Calculated properties

* SrAu2Zn4 [P4_2/mnm, tetragonal]: DFT-r2SCAN Au 5d orbital occupancy per atom 9.8, Au 5d-band center vs. EF (occupied states) -5.18 eV, Zn 3d orbital occupancy per atom 10, Zn 3d-band center vs. EF (occupied states) -7.67 eV
* LaRh5Si2 [Immm]: DFT-r2SCAN closest Rh–Si contact distance 2.29 Å, closest La–Rh contact distance 3.16 Å
* NbPd5Pt6 [Immm]: DFT-r2SCAN DOS at EF with SOC 1.13 per eV per atom
* hexagonal ZnIn2S4 [P-3m1, trigonal]: GW (G0W0 from r²SCAN) calculated VBM–CBM gap 1.34 eV; vs observed: ZnIn2S4 (phase not stated): band gap = 2.59 eV
* Ba2Ta2TeO10 [Pbca, orthorhombic]: DFT-r2SCAN splitting of the top two valence bands 0.00 eV
* Au2In2Se3S [C2]: r²SCAN+rVV10 Au 5d orbital occupancy per atom 9.6, VBM-referenced center of mass of the occupied Au 5d partial DOS -2.97 eV, In 5s orbital occupancy per atom 1.0, VBM-referenced center of mass of the occupied In 5s partial DOS -5.87 eV, In 5p orbital occupancy per atom 1.6, Se 4p orbital occupancy per atom 4.5
* Cs2NbBr4F2 [C2/m, monoclinic]: r²SCAN+rVV10 shifted to the HSE06 gap refractive index at 589 nm for light polarized at 10° to a 1.70, refractive index for 589 nm light polarised parallel to the b-axis 1.84, principal refractive index at 589 nm (axis nearly normal to the ab plane) 1.84
* Ba3AgRu2O9 [P-3m1, trigonal]: DFT-r2SCAN ωp 1.11 eV, Fermi velocity vF (rms) 1.20 ×10⁵ m/s, ρλ 53.2 ×10⁻¹⁶ Ω m², minimum unscreened plasma frequency 0.22 eV, maximum plasma frequency 1.35 eV, resistivity scaling figure of merit ρλ for the best axis 36.1 ×10⁻¹⁶ Ω m²